Computed values

1. interstitial hydrogen near the interface of an Al<sub>2</sub>O<sub>3</sub> layer on In-terminated InAs(001), 0.1 Å into the amorphous Al2O3 from interface 2, the lower cation-terminated (001) face of InAs against Al2O3, bonded to 1 O at charge +1, bonded to 1 O at charge -1: hybrid DFT (HSE06) (remark: one site in one model; one charge is only metastable; includes a wider rearrangement of the stack; the H stays a proton, with its electrons on the stack's own atoms; a charge may be bound only by the small cell; an unsure charge correction; this method missed its lab check; includes rebonding) optical (vertical) defect level for charge 0 → +1, referenced to the valence band edge of InAs 0.32 eV, Franck-Condon relaxation energy in charge state +1 after the vertical transition from 0 0.47 eV, ΔQ (+1/0) 5.6 amu^½ Å